DFT results

Compound	Space group	System	Functional	Remark	Result	observed
HfSiC2	P3m1, trigonal	-	DFT-PBE	-	hole mass (harmonic mean over directions) 0.862 m_e; shear modulus (Hill average) 47.19 GPa; Young's modulus (Hill average) 129.3 GPa; elastic constant C11 285.7 GPa; elastic constant C12 94.81 GPa	-
ordered PbZr0.5Ti0.5O3	I4/m, tetragonal	-	DFT-PBEsol	-	hole mass (harmonic mean over directions) 0.645 m_e	-
InB2N3	Amm2	-	rev-vdW-DF2	doubtful: the gap is so narrow that the bands may be inverted	hole mass (harmonic mean over directions) 0.587 m_e	-
TiGeN2O	Cm	-	revPBE	-	hole mass (harmonic mean over directions) 1.534 m_e	-
TiO2-B	-	-3% uniaxial strain along [010]	GFN1-xTB (tight binding)	-	hole mass (harmonic mean over directions) 2.817 m_e; energy relative to the unstrained cell 5.553 meV/atom; uniaxial stress, positive in tension -5.727 GPa	unstrained TiO2 (anatase, I41/amd): hole mass = 0.8 m_e (298 K)
calomel (HgCl)	-	+2% biaxial strain in the (100) plane, other dimensions held	DFT-r2SCAN	doubtful	hole mass (harmonic mean over directions) 1.701 m_e	-
Cs2PdF6	Fm-3m, cubic	-	DFT-PBEsol	doubtful	hole mass (harmonic mean over directions) 5.820 m_e	-
Pb2SSe	P4/nmm	-	WC	doubtful: the gap is so narrow that the bands may be inverted	hole mass (harmonic mean over directions) 0.112 m_e	-